Q: What does ωB97M-V/SMD//B3LYP-D4 give for the aqueous oxidation of the Si-Si bond of Si(SiH3)3-SiH3 (a cluster model of silicon) by peracetic acid with HF (3 further explicit waters, etchant at 1 mol/L, its parts already together, multistep oxidation) (remark: this method missed its lab check)?
A: The Gibbs free energy of activation ΔG‡ at 25 °C for the greatest climb from the reactants or any previously reached minimum is 111.5 kJ/mol and the per-bond log10 TST rate (rate in s⁻¹) for 1 M preassociated etchant at T = 25 °C is -6.7.

Q: What does r2SCAN on r2SCAN+rVV10 geometries give for a C atom (in C8H24N4Ta; bonded to 3 H and N; one of 8 alike) of the adsorbed product of the step Ge-H* + Ta(NMe2)5 → Ge-Ta(NMe2)4* + HNMe2 on 2×1-reconstructed Ge(100) slab with both atoms of every dimer singly H-terminated (coverage 0.78 per nm²) (remark: the product may have lower forms)?
A: The Bader charge on C in the ground state is 0.46 e, the Bader charge on C in the core-hole state, including the charge of the hole is -0.73 e, the Bader electrons gained by the adsorbate upon core-hole creation (overestimates the charge transfer) is 0.15 and the difference between the highest and lowest initial-state C 1s shifts of like atoms is 0.53 eV.

Q: What does rev-vdW-DF2 give for the reaction Hf(N(CH3)2)3(Cp)* → Hf(N(CH3)2)2(Cp)* + N(CH3)2* on Hf/N-terminated HfN(100) (remark: this method missed its lab check; only an estimate, as no saddle converged)?
A: The transition-state energy relative to the adsorbed reactant is 0.02 eV and the transition-state energy relative to the gas-phase reactant is -2.32 eV.

Task: estimate the r2SCAN+rVV10 result for one H2 molecule in amorphous Y2O3 (at one cell's bottleneck, in a ring of 3 Y and 3 O atoms, centred 1.68 Å from the nearest atom of the undisturbed glass, closest contact H to O 1.62 Å, at the transition state) (remark: a learned potential made the glass; bonds of the glass change; for the intact gas, which may also react with the glass; counted from a lower form of the glass; a lower path may be missing).
Answer: total Bader charge of the molecule -0.09 e, bond length of the molecule 0.777 Å, max. atomic displ. (host atoms) 0.84 Å and energy cost of deforming the glass 0.70 eV